{"formula": "BiSbSeTe₂", "sg": "R3m", "case": "2D slab, 3 layers", "xc": "r2SCAN+D3(BJ)", "remark": "doubtful", "ionization energy [eV]": 5.0}
{"formula": "Hf2ZrTiO8", "sg": "Pmm2", "xc": "MACE-MPA-0 (machine-learned potential)", "average volume per atom [Å³/atom]": 20}
{"formula": "(1 0 0) NiAl₂ surface", "sg": "C2/m", "case": "18.9 Å film", "xc": "PBEsol", "work function φ [eV]": 4.4}
{"formula": "ordered Ga₀.₅Al₁.₅O₃", "sg": "R3", "case": "point defect Zn_Al (site 1 of 3), 1 in 12", "xc": "PBE", "remark": "doubtful: it includes the strain energy of another functional's geometry", "energy of substitution [eV]": 6.0}